{"compound": "LiGeTaO5", "space_group": "C2/c", "system": "-1.2% uniaxial strain along [010]", "method": "PET-OMat-S (machine-learned potential)", "energy relative to the unstrained cell [meV/atom]": 0.867, "uniaxial stress, positive in tension [GPa]": -1.800}
{"compound": "YIn2N3", "space_group": "C2/c", "system": "-4.5% biaxial strain in the (001) plane, other dimensions held", "method": "r2SCAN meta-GGA", "energy relative to the unstrained cell [meV/atom]": 82.32, "mean in-plane stress, positive in tension [GPa]": -23.86}
{"compound": "ZrCuPb₂ intermetallic", "space_group": "#129", "system": "+3.6% equibiaxial strain in (001)", "method": "DFT (PBEsol)", "remark": "doubtful", "energy relative to the unstrained cell [meV/atom]": 20.25}
{"compound": "SiGe", "space_group": "Pmma", "system": "-3% biaxial strain in the (010) plane, other dimensions held", "method": "Tersoff (force field)", "energy relative to the unstrained cell [meV/atom]": 27.56, "mean in-plane stress, positive in tension [GPa]": -7.382}